Computed values

r2SCAN+rVV10 run on Ru (0001), bare, inhibitor layer of phenylphosphonic acid (bound by PhPO3H2 → PC6H6O3* + ½ H2), 1.57 nm² slab cell, inhibitor loading 0.6 molecules/nm² finished: average O-Ru distance in the surface bonds = 2.11 Å, average C-Ru distance in the surface bonds = 2.14 Å, mean Bader charge of the largest adsorbed fragment of a molecule = -1.09 e, change in the surface-normal dipole moment per cell compared with the uninhibited surface, positive if its positive end is on the vacuum side = 0.63 e Å